{"formula": "PtNi2Ge3", "sg": "P4/mmm", "xc": "GGA-PBEsol", "lowest optical phonon at the zone centre (negative if imaginary) [cm⁻¹]": 38.99}
{"formula": "Ga6P2As3Sb", "sg": "P-4m2, no. 115", "xc": "SevenNet-0 (machine-learned potential)", "lowest optical phonon at the zone centre (negative if imaginary) [cm⁻¹]": 41.34}
{"formula": "AlNiRuSc", "sg": "F-43m, no. 216", "xc": "DFT-LDA", "lowest optical phonon at the zone centre (negative if imaginary) [cm⁻¹]": 196.2}
{"formula": "ZnAl2O4 spinel", "sg": "Fd-3m", "case": "-2.25% uniaxial strain along [110], other dimensions held", "xc": "GGA-PBEsol", "lowest optical phonon at the zone centre (negative if imaginary) [cm⁻¹]": 189.2}
{"formula": "Pd2CuSn2", "sg": "P-3m1", "xc": "PET-OMat-S (machine-learned potential)", "lowest optical phonon at the zone centre (negative if imaginary) [cm⁻¹]": 63.25}
{"formula": "Na2LiAlI4", "sg": "I4/mmm", "xc": "r²SCAN", "lowest optical phonon at the zone centre (negative if imaginary) [cm⁻¹]": -76.53}
{"formula": "SnIn2S", "sg": "I-42d, no. 122", "case": "+1.5% uniaxial deformation along [110]", "xc": "GGA-PBEsol", "lowest optical phonon at the zone centre (negative if imaginary) [cm⁻¹]": 37.24}
{"formula": "Ni2Co2Ru", "sg": "R-3m, no. 166", "case": "+1.6% biaxial strain parallel to (0001), zero out-of-plane strain", "xc": "MACE-MPA-0 (machine-learned potential)", "lowest optical phonon at the zone centre (negative if imaginary) [cm⁻¹]": 77.04}